1. interstitial H near the interface of pseudomorphic Ge on Si(001), 2.7 Å into the Si from interface 1, bonded to 1 Ge + 1 Si at charge +1, bonded to 1 Si at charge -1: r²SCAN (remark: one site in one model; shallow levels aren't counted) stable defect charge state q from VBM to CBM of Ge -1 e
2. a Ge dangling bond (backed by three Ge) with added Cl near the interface of HfO2 on Ge(001), 0.6 Å into the Ge from interface 2, the lower (001) face of Ge against HfO2: HSE06 (remark: one site in one model; shallow levels aren't counted; a lower structure may be missing; the passivant also bonds to other atoms; includes a wider rearrangement of the stack) stable defect charge state q from VBM to CBM of Ge 0.00 e
3. a Ge dangling bond (backed by two Ge and one O) with added OH near the interface of SiO2 on Ge(001), 0.6 Å into the Ge from interface 1: HSE06 (remark: one site in one model; shallow levels aren't counted; a lower structure may be missing) stable defect charge state q from VBM to CBM of Ge 0.00 e
4. Ge dangling bond (backed by three Ge) with added OH near the interface of Al2O3 on Ge(001), 0.5 Å into the Ge from interface 2, the lower (001) face of Ge against Al2O3: HISS (remark: one site in one model; shallow levels aren't counted; a lower structure may be missing) stable defect charge state q from VBM to CBM of Ge 0.00 e